DFT results

K (single atom) / free-standing pristine 1L 1T-SnS₂ (activated state for permeation through the membrane) was studied in r2SCAN+rVV10 (remark: the spin state depends on the k-mesh), where its Hirshfeld spin population of K, N↑ − N↓ equals 0.00 μ_B and its total magnetic moment equals 1 μ_B.